First-principles data

HSEsol+SOC predicts that monoclinic Sc4PAsBi2 (P2/m) (at 1.5 GPa) has a calculated band gap of 0.00 eV.